At the r²SCAN level, Se-doped 4H-SiC (P6₃mc, 1.56% of Si sites substituted, 7.6×10²⁰ cm⁻³) (periodic array of neutral dopants, site beside 4 C (quasi-cubic), at the undoped r2SCAN lattice, site symmetry 3m) (remark: not checked against measurements; another form is close in energy, and other methods may prefer it) shows a strain along the c axis if the cell were allowed to relax of 0.109 %, a strain normal to the c axis if the cell were allowed to relax of 0.297 %, a linear lattice dilation per unit dopant density of 3.10 Å³ and a computed lattice-strain contribution to the doping-induced band gap change of 0.010 eV.